Calculated properties

- CrCoH (#51): r2SCAN meta-GGA ε″ (interband, 0.5 eV) 39, ε″ (interband, 0.75 eV) 37, ε″ (interband, 1 eV) 35, ε″ (interband, 1.25 eV) 35, ε″ (interband, 1.5 eV) 35, ε″ (interband, 2 eV) 34
- Zr4PdN2 (Cmcm): r2SCAN meta-GGA elastic constant C11 324 GPa, elastic constant C12 137 GPa, elastic constant C13 111 GPa, elastic constant C22 303 GPa, elastic constant C23 120 GPa, elastic constant C33 309 GPa
- YPt2Zn (#62): r2SCAN meta-GGA bare Drude plasma energy 3.92 eV, minimum unscreened plasma energy over polarizations 3.21 eV, lowest plasmon energy 12.72 eV, absorptance averaged over the solar spectrum in the opaque limit 43 %, daylight transmission at 10 nm thickness 22 %, hyperbolic bandwidth 0.00 eV
- HfZr2Pd (P4/mmm): r2SCAN meta-GGA bare Drude plasma energy 3.99 eV, minimum unscreened plasma energy over polarizations 3.70 eV, lowest plasmon energy 13.79 eV, quasi-static Q_LSPR (−ε_1/ε_2) at 633 nm 0.38, absorptance averaged over the solar spectrum in the opaque limit 37 %, daylight transmission at 10 nm thickness 21 %
- Fe2CrSe4 (#8): r2SCAN meta-GGA Fe 3d electron count per atom (filled states) 6.3, occupied Fe 3d band centre relative to the VBM -3.84 eV, Cr 3d electron count per atom (filled states) 4.8, occupied Cr 3d band centre relative to the VBM -2.44 eV, Se 4p electron count per atom (filled states) 4.7, occupied Se 4p band centre relative to the VBM -3.31 eV
- Zn2InSb2 (#139): r2SCAN+rVV10 worst-axis resistivity scaling figure of merit ρ_0 × λ 29.8 ×10⁻¹⁶ Ω m²
- Y4Co4Al (#12): r2SCAN meta-GGA average Bader volume per Y atom 17.1 Å3, average Bader volume per Co atom 23.3 Å3, average Bader volume per Al atom 16.3 Å3
- Cr2Pd6Cu (#69): r2SCAN meta-GGA maximum integrated spin magnetization within an atomic sphere 3.13 μ_B